Calculated properties

monoclinic hafnium oxide [P2_1/c, no. 14], F–Nb defect pair (F_i–Nb_Hf), charge +1, spin 1/2, about C1 symmetry, nucleus: Nb with 7 O at 1.90 to 2.28 Å, part of the defect, 3.88 Å from the atom with the most spin
functional: HSE
remark: transition-metal guests' couplings missed their lab check
⁹³Nb isotropic hyperfine coupling constant: 0.64 MHz
dipolar ⁹³Nb hyperfine coupling T (A∥ = A_iso + 2T): 0.33 MHz

α-cristobalite SiO2(101) with 4.9 single silanols per nm², reaction O-Si(OEt)3* + H2 → O-SiH(OEt)2* + EtOH (co-reactant's ligand exchange; following O-H* + Si(OEt)4 → O-Si(OEt)3* + EtOH; the grafted Si is bonded to one O of the surface), 1.63 nm² cell
functional: HSE06-D3(BJ)//r2SCAN+rVV10 with a ωB97M-V cluster correction
remark: r2SCAN+rVV10 missed its lab check on barriers
E(TS) − E(adsorbed reactants): 2.22 eV
saddle-point energy relative to the reactant asymptote: 2.15 eV
E(TS) − E(adsorbed products): 1.38 eV
largest energy rise from any state to any later state along the reaction coordinate, including product desorption: 2.22 eV